First-principles data

formula, symmetry, system, method, remark, result
orthorhombic GeO4Si, Cmmm, -1.5% biaxial strain in the (001) plane, rigid-ion Morse (force field), -, E_strain 6.305 meV atom⁻¹; average of the two in-plane principal stresses (tension taken as positive) -7.830 GPa
hexagonal CuSn, P6/mmm, -1.2% biaxial strain in the (0001) plane, SevenNet-0 (machine-learned potential), -, E_strain 2.020 meV atom⁻¹; average of the two in-plane principal stresses (tension taken as positive) -1.440 GPa
monoclinic Ge2Sn, C2/m, +3% biaxial strain in the (001) plane, GFN1-xTB (tight binding), -, E_strain 15.44 meV atom⁻¹; average of the two in-plane principal stresses (tension taken as positive) 2.965 GPa
trigonal AlN3ScY, P3m1, -2.4% biaxial strain in the (10-10) plane, PBEsol, -, E_strain 17.95 meV atom⁻¹; average of the two in-plane principal stresses (tension taken as positive) -10.84 GPa
rhombohedral S8Sn3Ti, R-3m, "+3% uniaxial strain along [11-20], other dimensions held", LDA, -, E_strain 4.723 meV atom⁻¹; uniaxial stress σ (positive in tension) 2.264 GPa
monoclinic Nb3P4Ta, C2, "+3% biaxial strain in the (001) plane, other dimensions held", PBEsol, -, E_strain 40.52 meV atom⁻¹; average of the two in-plane principal stresses (tension taken as positive) 13.00 GPa
tetragonal Nb2O9Pb3Zr, P4/mmm, -2% biaxial strain in the (001) plane, r2SCAN, doubtful, E_strain 14.40 meV atom⁻¹
Hf2SSe4Te3Zr2, -, "2D slab, -1% uniaxial strain along a shortest lattice vector", PBEsol, -, E_strain 0.807 meV atom⁻¹; uniaxial membrane stress (negative in compression) -0.613 N/m
trigonal CCr2Mo2N3, P3m1, +0.5% biaxial strain in the (10-10) plane, PET-OMat-S (machine-learned potential), -, E_strain 1.173 meV atom⁻¹; average of the two in-plane principal stresses (tension taken as positive) 3.674 GPa
rhombohedral Al2GaInO6, R3, "+1.6% biaxial strain in the (0001) plane, other dimensions held", PBE, -, E_strain 7.553 meV atom⁻¹; average of the two in-plane principal stresses (tension taken as positive) 7.739 GPa
InGa2N2Sb, Imm2, +2% biaxial strain in the (001) plane, MACE-MPA-0 (machine-learned potential), -, E_strain 4.087 meV atom⁻¹; average of the two in-plane principal stresses (tension taken as positive) 1.761 GPa
monoclinic Al2GaInN4, Pm, "+2% biaxial strain in the (001) plane, other dimensions held", PET-OMat-S (machine-learned potential), -, E_strain 11.21 meV atom⁻¹; average of the two in-plane principal stresses (tension taken as positive) 7.104 GPa
SnGe, R-3m, +3% biaxial strain in the (0001) plane, MACE-MPA-0 (machine-learned potential), -, E_strain 11.52 meV atom⁻¹; average of the two in-plane principal stresses (tension taken as positive) 1.935 GPa
zinc-blende HgSe, F-43m, +4.5% biaxial strain in the (001) plane, Stillinger-Weber (force field), -, E_strain 20.38 meV atom⁻¹; average of the two in-plane principal stresses (tension taken as positive) 2.494 GPa
h-boron nitride, P63/mmc, +1.2% biaxial strain in the (0001) plane, r2SCAN+rVV10, -, E_strain 8.253 meV atom⁻¹; average of the two in-plane principal stresses (tension taken as positive) 12.78 GPa
rhombohedral InO4ScZn, R3m, -0.8% biaxial strain in the (11-20) plane, PET-OMat-S (machine-learned potential), -, E_strain 1.043 meV atom⁻¹; average of the two in-plane principal stresses (tension taken as positive) -1.577 GPa